r2SCAN predicts that the (001) surface of Ba2Nd2Co4O11 (Pmmm) (ending in Nd over Ba and, on the other side, ending in Co2O4 over Nd) has a mean surface excess energy per unit area of 1.29 J/m^2 and a directionally averaged mean tensile surface stress f of 2.0 N/m.

r2SCAN predicts that the (11-20) surface of BaGe7P12 (R-3) (ending in Ge over P and, on the other side, ending in P over P and BaGe) has a mean surface excess energy per unit area of 0.71 J/m^2, an unoccupied surface-state depth (E$_c$ − E$_{ss}$) of 0.59 eV and a directionally averaged mean tensile surface stress f of 1.1 N/m.

r²SCAN+rVV10 predicts that a (001)-oriented ordered BaSe$_{0.8}$S$_{0.2}$ surface (Immm) (terminated by a half layer of BaSe over BaS and, on the other side, terminated by a half layer of BaSe over BaSe, BaSe and BaSe) has a mean surface excess energy per unit area of 0.66 J/m^2, an offset of occupied surface levels above the VB edge of 0.22 eV and a directionally averaged mean tensile surface stress f of 0.4 N/m.

r2SCAN gives a (01$\bar{1}$2)-oriented Sc$_8$CN$_3$ surface (R$\bar{3}$m) (terminated by Sc$_4$N$_2$ over Sc$_4$CN and, on the other side, terminated by Sc$_4$CN over Sc$_4$N$_2$) a mean surface excess energy per unit area of 1.30 J/m^2 and a directionally averaged mean tensile surface stress f of 1.7 N/m.

r2SCAN gives a (011)-oriented CuGaTeS surface (I2$_1$2$_1$2$_1$) (terminated by S over Ga and, on the other side, terminated by Cu over Te) a mean surface excess energy per unit area of 0.34 J/m^2 and a directionally averaged mean tensile surface stress f of 0.2 N/m.

r2SCAN gives the (111) surface of Sc3AlO (Pm-3m) (ending in O over Sc3Al and, on the other side, ending in Sc3Al over O) a mean surface excess energy per unit area of 1.44 J/m^2 and a directionally averaged mean tensile surface stress f of 0.5 N/m.

r2SCAN gives a (10$\bar{1}$0)-oriented SrYPd$_4$In$_2$ surface (P$\bar{6}$m2) (terminated by a half layer of In over SrPd$_2$ and, on the other side, terminated by a half layer of In over YPd$_2$) a mean surface excess energy per unit area of 1.16 J/m^2 and a directionally averaged mean tensile surface stress f of 0.9 N/m.

r2SCAN predicts that the (10-13) surface of InTaS2 (P-6m2) (ending in Ta over InS2 and, on the other side, ending in InS2 over Ta) has a mean surface excess energy per unit area of 0.73 J/m^2 and a directionally averaged mean tensile surface stress f of -0.1 N/m.

r2SCAN gives a (100)-oriented B2 MgPd surface (terminated by Mg over Pd and, on the other side, terminated by Pd over Mg) a mean surface excess energy per unit area of 1.58 J/m^2 and a directionally averaged mean tensile surface stress f of 1.1 N/m.

r2SCAN predicts that a (001)-oriented Y$_2$Ru$_4$IrB$_4$ surface (Fmmm) (terminated by Ru$_2$Ir over 2 B and, on the other side, terminated by 2 B over Y) has a mean surface excess energy per unit area of 2.50 J/m^2 and a directionally averaged mean tensile surface stress f of 2.9 N/m.

r2SCAN predicts that a (001)-oriented ordered Sc$_{0.25}$Al$_{0.75}$N surface (Cm) (terminated by N over Al) has a mean surface excess energy per unit area of 2.57 J/m^2 and a directionally averaged mean tensile surface stress f of 1.1 N/m.

r2SCAN predicts that a (100)-oriented Cu$_7$Ag surface (Fm$\bar{3}$m) (terminated by 4 Cu over Cu$_3$Ag and, on the other side, terminated by Cu$_3$Ag over 4 Cu) has a mean surface excess energy per unit area of 1.52 J/m^2 and a directionally averaged mean tensile surface stress f of 1.3 N/m.

r2SCAN gives a (10$\bar{1}$1)-oriented Rh$_3$PdIn$_4$ surface (R$\bar{3}$m) (terminated by Pd over In and, on the other side, terminated by In over Rh, In, Rh, In and Rh) a mean surface excess energy per unit area of 1.38 J/m^2 and a directionally averaged mean tensile surface stress f of 1.7 N/m.

r²SCAN+rVV10 gives the (011) surface of CuInTeS (I212121) (ending in Cu over S and, on the other side, ending in Te over In) a mean surface excess energy per unit area of 0.49 J/m^2 and a directionally averaged mean tensile surface stress f of -0.1 N/m.

r2SCAN predicts that a (10$\bar{1}$1)-oriented Ta$_3$SiC$_2$ surface (P6$_3$/mmc) (terminated by Si (out of SiC) over Ta (out of 3 Ta), Ta, C (out of SiC), Ta, C, SiC and 3 Ta and, on the other side, terminated by Ta over C, Si (out of SiC), 2 Ta (out of 3 Ta), Ta, C (out of SiC) and C) has a mean surface excess energy per unit area of 2.02 J/m^2 and a directionally averaged mean tensile surface stress f of 4.3 N/m.

r2SCAN gives the (111) surface of Zr2Ga3 (Fdd2) (ending in Zr over Ga and, on the other side, ending in 2 Ga over Zr) a mean surface excess energy per unit area of 1.84 J/m^2 and a directionally averaged mean tensile surface stress f of 2.1 N/m.